Calculated properties

At the HSE06 level, the complex formed by substitutional lanthanum on the aluminum site and interstitial oxygen in alpha-Al2O3 [R-3c, rhombohedral] (charge +1, spin 1/2, about C1 symmetry, nucleus: La with 11 O at 2.12 to 3.04 Å, part of the defect, 2.56 Å from the atom with the most spin) (remark: the isotropic part lacks core polarization) shows a ¹³⁹La Fermi contact hyperfine coupling of -22.0 MHz and a ¹³⁹La dipolar hyperfine term A_dip (A∥ = A_iso + 2A_dip) of -1.15 MHz.
According to PBE0-D3(BJ)/SMD//B3LYP-D4, HCl-mediated Mo–O bond scission in the MoO3 model cluster MoO2(OH)-OMoO2OH in water (3 further explicit waters, etchant at 1 mol/L, its parts already together, a path on which the metal first binds the new group) (remark: this method missed its lab check; includes the metal's uptake of water; the metal may hold too few waters; forms with a further bridge, which can be much lower, were left out) has a G_rel of the reactant complex (RC) at 25 °C, with the infinitely separated reactants set to zero of 1.8 kJ mol⁻¹, a free energy of the Mo–Cl bond-forming transition state TS1 relative to the isolated reactants at 25 °C of 23.9 kJ mol⁻¹, an intermediate free energy referenced to the free reactants (bond not yet broken, entering group other than water bonded to the metal, 25 °C) of -9.5 kJ mol⁻¹, a Gibbs free energy ΔG at 25 °C of the second transition state, in which the Mo–O bond breaks and H is transferred, referenced to infinitely separated reactants of 35.0 kJ mol⁻¹ and a relative Gibbs energy of the post-reaction complex (25 °C, separated reactants as zero) of 15.2 kJ mol⁻¹.
At the PBEsol on r²SCAN geometries level, Ti-site K in amorphous TiN (mean over sites) (remark: not checked against measurements; a learned potential made the glass; some hops differ from the host atom's; only 2 sites gave a value; sites were chosen for an easy hop of the host's atom) shows a binding energy with an adjacent titanium vacancy, positive when binding is favorable of 0.07 eV and a vacancy-hop activation energy relative to Ti self-diffusion (migration barrier difference minus binding energy) of -0.15 eV.
According to RPBE on rescaled r²SCAN geometries, interstitial He in TiAl3 [I4/mmm] (under 1 bar of He, if no compound forms) (remark: not checked against measurements) has a log10 of the helium solubility (atoms per host atom) at 100 °C of -54.4, a log10 of the helium solubility (atoms per host atom) at 400 °C of -33.1 and a log10 of the helium solubility (atoms per host atom) at 800 °C of -23.2.
At the HSE06 level, Tc on Si's site in β-Si3N4 [P63/m] (charge +2, spin 1/2, about Cs symmetry, nucleus: N with 2 Si at 1.78 to 1.79 Å and 1 Tc at 1.83 Å, 1.83 Å from the atom with the most spin) shows a p-orbital spin population in the atom's PAW sphere of -0.007 electrons.
At the G0W0@ωB97X-D3(BJ)//ωB97X-D3(BJ) level, gaseous As(OMe)2 (name: dimethoxoarsenic) (remark: not checked against measurements) shows a binding energy of the occupied level numbered 13 from the HOMO, degenerate sets counted once of 16.3 eV, a binding energy of the occupied level numbered 14 from the HOMO, degenerate sets counted once of 18.8 eV, a binding energy of the occupied level numbered 15 from the HOMO, degenerate sets counted once of 19.3 eV, a binding energy of the occupied level numbered 16 from the HOMO, degenerate sets counted once of 22.4 eV, a binding energy of the occupied level numbered 17 from the HOMO, degenerate sets counted once of 22.9 eV and a binding energy of the occupied level numbered 18 from the HOMO, degenerate sets counted once of 30.6 eV.
According to r²SCAN+rVV10, the polar Pca2₁ phase of HfO2 with 6.25 cat.% Mg and compensating vacancies on 3.12% of O sites (clamped to the polar phase's (111) plane at +2% biaxial strain, in its own lowest orientation, one quasi-random Hf30Mg2O62 cell) (remark: not checked against measurements) has an energy referenced to the polar Pca21 film of -0.1 meV per formula unit.
According to LAK on r²SCAN geometries, an In atom (bonded to 6 O at 2.09 to 2.43 Å) in amorphous 3:2:1 indium-gallium-zinc oxide (defect-free, quenched sample 3) (remark: such values missed their lab check, which had only other elements; a learned potential made the glass; the sign means little, as η is near 1) has a ¹¹⁵In quadrupolar coupling constant C_Q of 252 MHz.
At the r2SCAN level, a regular As-As bond with added NH near the interface of Al2O3 on As-terminated GaAs(001) (1.0 Å into the GaAs from interface 1, the upper As-terminated (001) face of GaAs against Al2O3) (remark: one site in one model; one charge is only metastable; a lower structure may be missing; the passivant doesn't stay bonded at the defect; the defect moves or rebonds away from this site; includes a wider rearrangement of the stack; the same calculation in HSE06 missed its lab check) shows a thermodynamic charge transition level ε(0/-1) referenced to the GaAs valence band maximum of -0.23 eV.
According to HISS, N on O's site in MgO [Fm-3m] (net spin 1 μB at charge +2 and 2 μB at charge +1) (remark: one charge is never the lowest (negative U); a lower electronic state was found; one vibration describes it poorly; the carrier moves to other atoms on the way, and a lower barrier may exist; such barriers missed their lab check, and real ones can be far lower) has a classical e⁻ capture barrier (CCD curve crossing, q_initial = +2) of 0.33 eV.
At the HSE06 level, the complex formed by substitutional lanthanum on the zirconium site and substitutional nitrogen on the oxygen site in baddeleyite (ZrO2) (charge +3, spin 1/2, on the O site with 3 Zr at a mean 2.09 Å, about C1 symmetry, nucleus: La with 6 O at 2.21 to 2.43 Å and 1 N at 3.00 Å, part of the defect, 3.0 Å from the atom with the most spin) shows a ∫(ρ↑ − ρ↓) dV over the atom's Voronoi cell of -0.001 electrons.
At the transition-state theory on PBEsol with r²SCAN+rVV10's prefactor level, a single Sb adatom at an A step (with a square microfacet) of Cu(111) (remark: the same calculation in r2SCAN+rVV10 missed its lab check on barriers; the prefactor is assumed, and may be tenfold off; only a scale, as the barrier is under 3 kT) shows a push-out rate per path for descending the step at 400 °C of 1.3e+11 s⁻¹.
At the optB88-vdW//rev-vdW-DF2 level, HCOOH* → HCOO* + H* on Ir(111) precovered with 7.8 Cl/nm² (1.03 nm² cell) (remark: not checked against measurements; the search may have missed a lower arrangement of the layer) shows a ΔEr (each adsorbed species calculated separately) of 0.10 eV.
At the rev-vdW-DF2 level, SiH3 adsorbed on Si-terminated C54-TiSi2(111) precovered with 6.6 I per nm² (1.36 nm² cell) (remark: this method missed its lab check on clean surfaces; the surface itself rearranges) shows a reaction energy of formation from gaseous SiH4 and gaseous H2 of 0.07 eV and an adsorption energy difference from the bare surface (positive if weaker) of 0.47 eV.
At the level of a mean-field microkinetic model on optB88-vdW//rev-vdW-DF2 (worse than guessing on published processes), thermal ALD of CoAl on Al/Co-terminated CoAl(110) from Co(iPr-dad)2, then Al(C2H5)3 (doses: 10 Pa for 2 s then 100 Pa for 10 s, with 5 s purges, iPr-dad: 1,4-diisopropyl-1,4-diazabutadiene) (remark: this model missed its lab check; the model has no sink for the precursor's carbon, so any that stays limits growth; no growth of CoAl, with solid C favoured; that may be false, as this functional puts deposition too far uphill) shows a net growth per cycle (GPC) of Al at 200 °C of 0.076 atoms/nm² and a net growth per cycle (GPC) of Co at 200 °C of 0.00 atoms/nm².
According to r²SCAN molecular dynamics, one impact of a neutral 50 eV Ar atom on bare W(110) (incident at 55° from the normal, on a line that passes 1.26 Å from W at the top and 1.01 Å from W at the top, slab at 0 K, depths below the host's highest atom, negative above it) (remark: one trajectory, not a mean) has a projectile nearest-neighbour distance after 26.1 fs of 2.41 Å, a projectile nearest-neighbour distance after 30.4 fs of 1.91 Å, a projectile nearest-neighbour distance after 40.1 fs of 1.85 Å, a projectile nearest-neighbour distance after 46.3 fs of 1.58 Å, a projectile nearest-neighbour distance after 50.8 fs of 1.80 Å and a projectile nearest-neighbour distance after 65.3 fs of 3.62 Å.